{"compound": "atomic N adlayer on Ir(211)", "system": "1.09 nm² of surface per periodic cell", "method": "rev-vdW-DF2", "remark": "the surface itself rearranges; at best metastable in rev-vdW-DF2", "work function for an areal density of 19.2 adsorbates per nm² [eV]": 6.11, "average Bader charge per adsorbate at a coverage of 19.2 nm⁻² [e]": -0.74}